Computed values

NbWS2Se2, sheet
functional: r2SCAN meta-GGA
remark: doubtful
workfunction: 5.56 eV

Pt2STe, freestanding sheet, uniaxial ε = +1% along the shortest lattice translation
functional: r2SCAN meta-GGA
remark: doubtful
workfunction: 4.71 eV

HfWSe4, freestanding sheet
functional: HSE06 hybrid DFT
remark: doubtful: this k-mesh is coarse for a metal
workfunction: 5.00 eV

Zr2SnPtTe8, sheet
functional: revPBE
workfunction: 4.79 eV

Fe2SbCl, sheet, on the lattice of Fe2AsCl
functional: DFT (PBE)
remark: doubtful
workfunction: 4.93 eV

TiSnSSe3, freestanding sheet
functional: DFT (PBE)
workfunction: 5.60 eV

GeBi2S2Te2, sheet, +1.5% biaxial strain in its plane
functional: PBE+SOC
remark: doubtful
workfunction: 5.44 eV

TaWS4, freestanding sheet
functional: DFT (PBE)
workfunction: 5.81 eV